Within HSE06, the Ta$_{4}$AuSiC$_{2}$(11$\bar{2}$0) surface [P$\bar{6}$m2] (film thickness 4.8 Å) (remark: doubtful: it includes the strain energy of another functional's geometry) is found to have a surface formation energy of 2.6 J/m^2.
the Y$_{3}$AuAl$_{3}$Si$_{2}$(10$\bar{1}$0) surface [P$\bar{6}$2m] (film thickness 6.0 Å) was studied in SevenNet-l3i5 (machine-learned potential), where its surface formation energy equals 1.2 J/m^2.